Simulation summary

r²SCAN gives a neutral copper self-interstitial in Cu<sub>2</sub>Sr<sub>5</sub>O<sub>8</sub> in No. 139 (45-atom supercell, elemental reference states) a formation energy of 0.99 eV.

MS-PBEl predicts that a substitutional titanium impurity at the vanadium site in VHf<sub>2</sub>N<sub>3</sub> in No. 164 (1 of 4 replaced) (remark: doubtful) has a density of states within about 0.4 eV of the Fermi energy of 0.421 states/eV per atom.

PET-OMAD-S (machine-learned potential) gives ordered In<sub>4.5</sub>Ga<sub>0.5</sub>Pb in No. 47 (remark: doubtful: it relaxed to a cell whose proportions differ from the given one's by over 8%) a bulk modulus of 42 GPa.

GGA-PBEsol predicts that AlGeP in No. 156 has a harmonic mean of the directional hole effective masses of 0.159 m₀, a G<sub>H</sub> of 46.46 GPa, an E<sub>Hill</sub> of 116.8 GPa, an elastic stiffness coefficient c<sub>11</sub> of 151.3 GPa and an elastic stiffness coefficient c<sub>12</sub> of 49.53 GPa.

GGA-PBEsol gives the (001) surface plane of Au<sub>3</sub>InSbBi in No. 11 (8.8 Å thick) a ⟨d<sub>NN</sub>⟩ of 2.707 Å, a film thickness t from the outermost nuclear positions of 6.713 Å and a minimum interatomic distance of 2.640 Å.

MS-B86bl predicts that a substitutional nickel impurity at the indium site in cubic InN (1 of 16 replaced) has a calculated E<sub>gap</sub> (HOMO-LUMO) of 0.000 eV.

r²SCAN gives the (100) surface of Ti5Sn in Cmmm (8.0 Å film) a ⟨d<sub>NN</sub>⟩ of 2.764 Å, a film thickness t from the outermost nuclear positions of 6.482 Å and a minimum interatomic distance of 2.722 Å.

LDA predicts that a sheet of MgAl2Se4 in R-3m (1 layer) has an ionization potential of 5.06 eV.